Calculated properties

low-density non-crystalline InGaZnO4 (mass density 5.24 g/cm³), O atom (neighbours Ga at 1.84 Å (which has 4 O), Ga at 1.93 Å (5 O), In at 2.11 Å (5 O); 2.54 Å from the defect) at an O vacancy holding one H (charge +1; as H on metal; the missing O was bonded to 1 In, 1 Ga and 1 Zn; nearest metals Zn at 1.9 Å, In at 2.2 Å, Zn at 2.7 Å, Ga at 2.9 Å and In at 3.2 Å); LAK ΔSCF on r2SCAN geometries (remark: not checked against measurements; a learned potential made the glass; without the cell's charged background, about 0.2 eV higher per unit of positive charge); oxygen 1s core-level binding energy minus its mean value in the film without defects: 0.77 eV